Na2SiO3 (disodium metasilicate) (Cmc2_1), P_{O} center (4-fold site), substitution level 1/18
functional: LDA
substitution energy: 7.74 eV